* substitutional S on the Sc sublattice at the L12 Al3Sc Σ11[1-10](113) STGB, solute replacing Sc at 1.8 Å from the GB plane, coverage of 1 atom per 1.11 nm²: r²SCAN (remark: not checked against measurements; the solute relaxes over 1 Å off that site) segregation energy relative to a substitutional site in bulk Al3Sc (negative = favorable segregation) -0.48 eV